the reaction Ir(acac)3* → Ir(CH3C(O)CC(CH3)O)(acac)2* + H* on Ir(111) precovered with 3.1 C2H5 per nm², 1.61 nm² cell, acac: acetylacetonate by rev-vdW-DF2 (remark: the barrier may be too high, as the path starts above the reactants' lowest state) -> C-H separation at the saddle point for the dissociating bond 1.55 Å, magnitude of the imaginary frequency at the transition state in the rigid-slab approximation 737 cm⁻¹, Q_ads^TS (Bader, net) -0.59 e, ZPE correction to the forward barrier -0.15 eV
cyclo[CCH2CHCHCCHCHCH]* + * → cyclo[CCHCHCHCCHCHCH]* + H* over Rh(100) by rev-vdW-DF2 -> C-H separation at the saddle point for the dissociating bond 1.55 Å, magnitude of the imaginary frequency at the transition state in the rigid-slab approximation 774 cm⁻¹, Q_ads^TS (Bader, net) -0.49 e, ZPE correction to the forward barrier -0.16 eV